We ran HSE06 on r²SCAN geometries on an In atom (neighbours O at 2.08, 2.16, 2.21, 2.25 and 2.33 Å; nearest metal Zn at 2.99 Å; 2.83 Å from the defect) at interstitial H (charge +1; as a hydroxyl; nearest metals Ga at 2.5 Å, Zn at 2.5 Å, Zn at 2.6 Å, In at 2.8 Å and Ga at 3.0 Å) in amorphous oxide with a metal composition of In:Ga:Zn = 1:2:1 (remark: such values missed their lab check, which had only other elements; a learned potential made the glass) and found that its quadrupole coupling C_Q of ¹¹⁵In is -244 MHz and its field-gradient asymmetry η is 0.19.

We ran rev-vdW-DF2 on MeOH adsorbed on bare WC(0001), ending in W (coverage 1.14 per nm², intact) and found that its shortest bond from adsorbate O to surface W is 2.27 Å.

When the reaction [Pb(C6H4O2)(H2O)2] + C6H4O2²⁻ ⇌ [Pb(C6H4O2)2]²⁻ + 2 H2O in aqueous solution (ligand, in any protonation state: catecholate) is calculated with r²SCAN-D4/SMD//B3LYP-D4 with no outer waters (remark: the same calculation in ωB97M-V/SMD missed its lab check; the method's mean absolute error on like measurements is 10.1 log units), the log10 of the binding constant at 25 °C is 14.8.

When K in solid solution in Nb (Im-3m) is calculated with RPBE on r²SCAN geometries (remark: the same calculation in r2SCAN missed its lab check on differences between solutes), the equilibrium activation energy of diffusion by vacancies, from its most stable site is 2.49 eV.

We ran harmonic transition-state theory on r²SCAN+rVV10//rev-vdW-DF2 on the Si3H8* → SiH3SiH2* + SiH3* step on a mixed Ni/Si-terminated NiSi(111) slab carrying 1.9 co-adsorbed acac per nm² (1.54 nm² cell, acac: acetylacetonate) (remark: the same calculation in rev-vdW-DF2 missed its lab check on clean surfaces' barriers; an adsorbed state may be short-lived; the surface itself rearranges; only an estimate, as no saddle converged) and found that its log10 of the forward rate constant in s⁻¹ (200 °C) is 5.7, its log10 of the forward rate constant in s⁻¹ (300 °C) is 6.5 and its log10 of the forward rate constant in s⁻¹ (400 °C) is 7.1.

When an ordered substitutional alloy with S occupying 1/16 of the Ge sites in Ge (Fd-3m) (neutral Ge15S supercell, space group R3m, uniaxial tension along [111], all other stress components relaxed) is calculated with r²SCAN, the transverse strain (perpendicular to the load and to [1-10], at 1% tensile strain) is -0.2 %, the transverse strain (perpendicular to the load and to [1-10], at 2.5% tensile strain) is -0.7 %, the transverse strain (perpendicular to the load and to [1-10], at 5% tensile strain) is -1.2 %, the transverse strain (perpendicular to the load and to [1-10], at 7.5% tensile strain) is -1.5 %, the transverse strain (perpendicular to the load and to [1-10], at 10% tensile strain) is -1.8 % and the transverse strain (perpendicular to the load and to [1-10], at 12.5% tensile strain) is -2.1 %.

We ran HSE06-D3(BJ)//r²SCAN+rVV10 on the reaction O-Ti(C5H5)(NMe2)2* + H2O → O-Ti(C5H5)(NMe2)(OH)* + HNMe2 (co-reactant's ligand exchange; following O-H* + TiCp(NMe2)3 → O-Ti(C5H5)(NMe2)2* + HNMe2; the grafted Ti is bonded to one O of the surface) on α-cristobalite SiO2(101) with 4.9 single silanols per nm² (1.63 nm² cell) (remark: r2SCAN+rVV10 missed its lab check on barriers; a higher saddle may lie on the way; a lower path may exist) and found that its activation barrier (from the adsorbed state) is 0.99 eV, its transition-state energy (relative to the separated reactants) is 0.23 eV and its reverse barrier (from the adsorbed products) is 0.65 eV.

When a Zn atom (neighbours O at 1.92, 1.95, 2.15 and 2.37 Å; nearest metal In at 2.81 Å; 1.94 Å from the defect) at an O vacancy with one H 2.8 Å away (charge 0; as H on metal; the missing O was bonded to 2 In, 1 Ga and 1 Zn; the metals nearest to the vacant site are In at 1.2 Å, Zn at 1.9 Å, Ga at 2.5 Å, In at 3.2 Å and Zn at 3.4 Å) in amorphous oxide with a metal composition of In:Ga:Zn = 1:3:6 is calculated with LAK on r²SCAN geometries (remark: a learned potential made the glass; it may ionize in a larger cell; this form is never the stable one in HSE06), the net s spin on the atom (in its PAW sphere) is 0.029 electrons, the net p spin on the atom (in its PAW sphere) is 0.026 electrons and the net d spin on the atom (in its PAW sphere) is 0.013 electrons.

When the reactant complex of the gas-phase reaction CoCp2 + Si(OH)3(Si(OH)3) → Co(Si(OH)3)Cp + Si(OH)3(cyclo[CHCHCHCHCH]) (doublet; second reactant: a molecular model of an oxygen vacancy, which is an Si-Si bond; surface modeled: silica) is calculated with PBE0-D3(BJ)//ωB97X-D3(BJ) (remark: not checked against measurements), the enthalpy at 298 K relative to the separated reactants is -26.1 kJ/mol.

We ran HSE06 on r²SCAN geometries on an In atom (neighbours O at 2.08, 2.10, 2.26, 2.30 and 2.61 Å; H at 1.83 Å; nearest metal In at 3.44 Å; 1.83 Å from the defect) at interstitial H (charge -1; as H on metal; nearest metals In at 1.8 Å, In at 1.9 Å, Zn at 3.0 Å, In at 3.2 Å and Ga at 3.2 Å) in amorphous oxide with a metal composition of In:Ga:Zn = 3:2:1 (remark: such values missed their lab check, which had only other elements; a learned potential made the glass; usually not the lowest form at this charge; includes a lasting rearrangement of the glass) and found that its quadrupole coupling C_Q of ¹¹⁵In is 207 MHz and its field-gradient asymmetry η is 0.42.

When the aqueous cleavage of the Si-Ge bond of Si(OH)F2-GeH3 (a cluster model of SiGe) by water (3 further explicit waters, in pure water, associative path) is calculated with r²SCAN-D4/SMD//B3LYP-D4 (remark: this method missed its lab check), the Gibbs energy of the reactant complex relative to the separated reactants (25 °C) is 7.8 kJ/mol, the Gibbs energy of the first transition state relative to the separated reactants (Si-O forms and 2 H transfers, 25 °C) is 36.1 kJ/mol, the Gibbs energy of the first intermediate relative to the separated reactants (adduct, 25 °C) is 20.6 kJ/mol, the Gibbs energy of the second transition state relative to the separated reactants (Si-Ge breaks, 25 °C) is 58.0 kJ/mol, the Gibbs energy of the second intermediate relative to the separated reactants (with the bond broken and a new group on the center, 25 °C) is 35.9 kJ/mol and the Gibbs energy of the product complex relative to the separated reactants (25 °C) is -92.8 kJ/mol.

We ran rev-vdW-DF2//r²SCAN+rVV10 on the reaction N (adatom) + Si (top layer) → N (top layer) + Si (adatom) (an adatom's exchange into the top layer) on bare Si0.5Ge0.5(001)-2×1 surface, epitaxially strained to silicon (−2.0%) (surface supercell of 2.36 nm²) (remark: not checked against measurements; a bare dimer is flat rather than buckled in some state; one random arrangement of the alloy) and found that its reaction energy is 0.41 eV.